## Fr2PtCl6 (Fm-3m)
r²SCAN+rVV10 results
energy separation between the two highest valence bands: 0.00 eV

## Gd2RuOsP2O2 (P-4m2)
DFT-r2SCAN results
magnetic moment per atom: 0.00 Bohr magnetons per atom

## BiSc<sub>3</sub>Te<sub>2</sub> (I4/mmm)
r²SCAN+rVV10 results
λ<sub>dip</sub> (reflectance): 540 nm
dip reflectivity R<sub>dip</sub>: 30 %

## C<sub>14</sub>H<sub>10</sub>O<sub>2</sub>N<sub>2</sub>Cl<sub>2</sub> (P-1)
r²SCAN+rVV10 results
formation energy from the elements: -0.14 eV/atom